{"formula": "Sn8S3Se3Te2", "sg": "Pm, No. 6", "case": "uniaxial ε_[100] = +3%, ε⊥ = 0", "xc": "optB88-vdW", "theoretical smallest valence-to-conduction band gap at the same k-point [eV]": 0.759}
{"formula": "Hf3Ti2CN4", "sg": "R3m, No. 160", "xc": "GGA-PBE", "a-axis length [Å]": 3.169, "c-axis lattice parameter [Å]": 38.27, "ρ [g/cm3]": 10.47, "average nearest-neighbor distance [Å]": 2.215}
{"formula": "orthorhombic SrH2", "case": "biaxially strained by -3.6% in the (001) plane", "xc": "TPSS", "remark": "doubtful", "hole conductivity effective mass (directional harmonic mean) [m0]": 2.698}
{"formula": "TaWS4", "sg": "P-6m2, No. 187", "xc": "GGA-PBEsol", "electronic DOS in a window of about ±0.2 eV centered on the Fermi energy [states/eV per atom]": 0.386}
{"formula": "Cs3NiGa4", "sg": "Pmmn", "xc": "GGA-PBE", "formation enthalpy [eV per atom]": 0.04}
{"formula": "WO3", "sg": "P4/nmm", "case": "-2% biaxial strain in the (001) plane", "xc": "SevenNet-0 (machine-learned potential)", "remark": "without LO-TO splitting", "maximum zone-center phonon frequency (no LO-TO splitting) [cm^-1]": 1061}
{"formula": "Bi2Sb2Se3Te3", "sg": "R3m", "case": "+2% biaxial strain in the (0001) plane", "xc": "PBE+D3(BJ)", "a-axis length [Å]": 4.290, "c-axis lattice parameter [Å]": 57.00, "ρ [g/cm3]": 7.025, "average nearest-neighbor distance [Å]": 3.000, "shortest Bi–neighbor distance in the first coordination shell [Å]": 2.904, "largest Bi–ligand distance in the first coordination shell [Å]": 3.073}
{"formula": "InAl3NAs3", "sg": "Cm, No. 8", "case": "biaxially strained by +2% in the (001) plane", "xc": "BLYP+D3", "theoretical band gap [eV]": 0.60}